Simulation summary

* HgSb2SeSCl2 in Cm, -1% biaxial strain in the (100) plane: PET-OMat-S (machine-learned potential) (remark: doubtful: it relaxed to a cell whose proportions differ from the given one's by over 8%) strain energy E_s 0.454 meV per atom, mean biaxial stress (tension positive) -0.247 GPa
* Li₂PbSnS₂Se₂ in P2, No. 3, -1.5% biaxial strain in the (001) plane: PET-OMat-S (machine-learned potential) (remark: doubtful: it relaxed to a cell whose proportions differ from the given one's by over 8%) strain energy E_s 0.772 meV per atom, mean biaxial stress (tension positive) -0.263 GPa
* Cu3AgPb2Te6 in P1, +1.5% uniaxial strain along [001]: SevenNet-0 (machine-learned potential) strain energy E_s 0.232 meV per atom, axial stress under uniaxial loading (tensile positive) 0.152 GPa
* B₂AsBi in R3m, No. 160, +1% uniaxial strain along [11-20]: r2SCAN strain energy E_s 1.095 meV per atom, axial stress under uniaxial loading (tensile positive) 2.032 GPa